According to r2SCAN ΔSCF on r2SCAN+rVV10 geometries, a surface Hf atom (bonded to 5 F and 2 O, and to C of the adsorbate; 0.8 Å below the adsorbate-free surface's top heavy atom) beside intact adsorbed MgCp2 on monoclinic HfO2(-111) fluorinated to 18.3 F atoms/nm² (surface coverage 0.76 nm⁻²) (remark: its lab check passed, but had no case like this; the surface is metastable, as it has a lower form; partly dissociated, with a bond stretched by over 18%; a bond of the surface opens; less sure, as electrons probably drifted into a level that the hole pulls down; less sure for a transition metal in a compound) has a hafnium 4f7/2 core-electron binding energy shift (ΔCEBE) from the same level in the substrate of 1.38 eV and a final-state (screening) contribution to the Hf 4f7/2 binding energy shift from the substrate line of 0.05 eV.